the aqueous cleavage of the Hf-O bond of Hf(OH)F2-OHf(OH)3 (a cluster model of HfO2) by HF with H3O⁺, 3 further explicit waters, etchant at 1 mol/L, its parts already together, an alternative to the lowest path found, a path on which the metal first binds the new group by ωB97M-V/SMD//B3LYP-D4 (remark: this method missed its lab check; a structure keeps a stray imaginary mode; the metal has fewer neighbors than in many solids, so may react far more easily than its film; the metal may hold too few waters; ωB97M-V's barriers on metals are below measured ones; forms with a further bridge, which can be much lower, were left out) => Δ‡G at 25 °C (greatest increase from the reactants or any preceding local minimum) 65.1 kJ mol⁻¹
combined attack of HF and H3O⁺ on an In(OH)F(H2O)-OIn(OH)2(H2O) cluster representing In2O3 with In–O bond rupture in aqueous medium, 3 more waters included explicitly, 1 mol dm⁻³ etchant with its components already associated, metal first takes up the new ligand by LC-ωPBE-D3(BJ)/SMD//B3LYP-D4 (remark: this method missed its lab check; a structure keeps a stray imaginary mode; the metal has fewer neighbors than in many solids, so may react far more easily than its film; the metal may hold too few waters; ωB97M-V's barriers on metals are below measured ones; forms with a further bridge, which can be much lower, were left out) => Δ‡G at 25 °C (greatest increase from the reactants or any preceding local minimum) 52.5 kJ mol⁻¹, log10(k_Eyring/s⁻¹) per bond at 25 °C with 1 mol/L pre-associated etchant 3.6
cleavage of SiH2(NH2)-SiH3 at its Si-Si bond by HF in water, as a cluster model for silicon-rich nitride, 3 additional explicit water molecules, 1 M etchant, associative pathway, not the lowest path found by ωB97M-V/SMD//B3LYP-D4 (remark: this method missed its lab check; rough, as a constrained structure stands in for a saddle) => Δ‡G at 25 °C (greatest increase from the reactants or any preceding local minimum) 106.7 kJ mol⁻¹
SiF3-N(SiH3)2 + CH3COOH in aqueous solution, Si-N bond cleavage (silicon nitride cluster model), 3 additional explicit water molecules, 1 M etchant, associative pathway, not the lowest path found by r2SCAN-D4/SMD//B3LYP-D4 (remark: this method missed its lab check; rough, as a constrained structure stands in for a saddle; ωB97M-V's Si-N barriers are far below those from measured etch rates) => Δ‡G at 25 °C (greatest increase from the reactants or any preceding local minimum) 35.5 kJ mol⁻¹
aqueous-phase Si–H hydrolysis by H2O in the SiH(SiH3)2-H cluster model of Si, +6 explicit H2O, pure H2O, associative by ωB97M-V/SMD//B3LYP-D4 (remark: this method missed its lab check) => Δ‡G at 25 °C (greatest increase from the reactants or any preceding local minimum) 115.8 kJ mol⁻¹, log10(k_Eyring/s⁻¹) per bond at 25 °C in pure water -7.5
OH⁻-induced splitting of In(OH)2(H2O)-PH2 (InP model cluster) at its In–P bond under aqueous conditions, 1 M etchant, +4 explicit H2O, hydrolytic cleavage by LC-ωPBE-D3(BJ)/SMD//B3LYP-D4 (remark: this method missed its lab check; the metal has fewer neighbors than in many solids, so may react far more easily than its film; the metal may hold too few waters; ωB97M-V's barriers on metals are below measured ones) => Δ‡G at 25 °C (greatest increase from the reactants or any preceding local minimum) 102.2 kJ mol⁻¹, log10 of the pseudo-first-order Eyring rate constant per bond in s⁻¹ at 25 °C and 1 mol/L etchant -5.1
the aqueous cleavage of the Si-Si bond of SiH2(NH2)-SiH3 (a cluster model of silicon-rich nitride) by F⁻, 3 further explicit waters, etchant at 1 mol/L, associative path by ωB97M-V/C-PCM//B3LYP-D4 (remark: this method missed its lab check) => Δ‡G at 25 °C (greatest increase from the reactants or any preceding local minimum) 62.3 kJ mol⁻¹, log10 of the pseudo-first-order Eyring rate constant per bond in s⁻¹ at 25 °C and 1 mol/L etchant 1.9
HF2⁻-induced splitting of WO2(OH)-OWO2OH (WO3 model cluster) at its W–O bond under aqueous conditions, pathway with the entering group first bound to the metal, at 1 M etchant with 6 more explicit waters by ωB97M-V/SMD//B3LYP-D4 (remark: this method missed its lab check; the metal has fewer neighbors than in many solids, so may react far more easily than its film; the metal may hold too few waters; ωB97M-V's barriers on metals are below measured ones; forms with a further bridge, which can be much lower, were left out) => Δ‡G at 25 °C (greatest increase from the reactants or any preceding local minimum) 49.1 kJ mol⁻¹, log10 of the pseudo-first-order Eyring rate constant per bond in s⁻¹ at 25 °C and 1 mol/L etchant 4.2